| formula | space group | functional | remark | magnetic moment per atom [Bohr magnetons per atom] |
|---|---|---|---|---|
| NiCrTe4 | C2/m | r2SCAN+rVV10 | - | 0.00 |
| GaAlS3 | Cmc21 | r2SCAN+rVV10 | - | 0.00 |
| CaCu5-type lanthanum pentanickel | - | r²SCAN | - | 0.30 |
| Hf21HgGe2C14Sb12 | R-3 | r²SCAN | - | 0.00 |
| CsNaLa2Th5Sb8 | P3m1 | r2SCAN+rVV10 | - | 0.00 |
| Zr8Sn | I4/mmm | r²SCAN | - | 0.00 |
| SrMnO4 | P21/c | r2SCAN+U | the magnetic order is undecided | 0.17 |
| Sr2CePtO6 | P2_1/c | r2SCAN+U | - | 0.00 |
| NaSbTe2 | R-3m | r2SCAN+rVV10 | - | 0.00 |
| Sr23CuW7ReO48 | P1 | r2SCANh | - | 0.00 |
| hexagonal zirconium monophosphide | - | r²SCAN | - | 0.00 |
| Ca7CuAl17Se32 | P1 | r²SCAN | - | 0.00 |